DFT results

AuSnSb in P2_13, +1% biaxial strain in the (001) plane | PET-MAD-S 1.6 (machine-learned potential) | ΔE vs. the undeformed cell 1.747 meV/atom | average in-plane normal stress (+ tensile, − compressive) 1.109 GPa
Cs2CrClBr5 in I4mm, -1.2% biaxial strain in the (001) plane | PBEsol+DMFT | calculated energy gap 0.00 eV